Q: What does DFT (PBEsol) give for Ti4N3 [I4/mmm]?
A: The density of states within about 0.2 eV of the Fermi energy is 0.532 states/eV per atom.

Q: What does r2SCAN+rVV10 give for Nb5CN4 [R-3m, rhombohedral] (at 6 GPa) (remark: doubtful)?
A: The density of states within about 0.2 eV of the Fermi energy is 0.440 states/eV per atom.